Simulation summary

GGA-PBE run on hexagonal BCSi₄Ti₁₂ (P6̄2m), +1.6% (0001) biaxial strain, out-of-plane dimension fixed finished: DOS near EF (about ±0.4 eV) = 0.645 states/eV per atom, strain energy per atom = 8.342 meV atom⁻¹, average in-plane stress (σxx + σyy)/2 (tensile > 0) = 5.615 GPa
MACE-MPA-0 (machine-learned potential) run on trigonal TiYZr₂ (P3m1) finished: elastic stiffness c44 = 26.84 GPa
r2SCAN0 run on Cs2SiTe4 (P-1) finished: calculated bandgap energy = 2.8 eV
rVV10 run on trigonal S₃SeSnW (P3m1) finished: cell volume per atom = 22 Å³ per atom